{"formula": "barium platinum hydride BaPtH₃", "sg": "C2/c, monoclinic", "xc": "an optimally tuned hybrid (PBE-based, with a spin-orbit correction)", "calculated difference between the minimum direct gap and the fundamental gap with the optimally tuned hybrid functional [eV]": 0.51}
{"formula": "bismuth scandium sulfide BiScS₃", "sg": "Pnma, orthorhombic", "xc": "an optimally tuned hybrid (PBE-based, with a spin-orbit correction)", "calculated difference between the minimum direct gap and the fundamental gap with the optimally tuned hybrid functional [eV]": 0.35}
{"formula": "LiHoSe2", "sg": "R-3m", "xc": "an optimally tuned hybrid (PBE-based)", "remark": "4f levels left out", "calculated difference between the minimum direct gap and the fundamental gap with the optimally tuned hybrid functional [eV]": 1.35, "short-range HFX fraction αSR (tuned) [%]": 36.3, "spread of the Wannier function used for tuning [Å²]": 2.53}
{"formula": "hexagonal zinc telluride", "sg": "P6₃mc, hexagonal", "xc": "an optimally tuned hybrid (PBE-based, with a spin-orbit correction)", "calculated difference between the minimum direct gap and the fundamental gap with the optimally tuned hybrid functional [eV]": 0.00}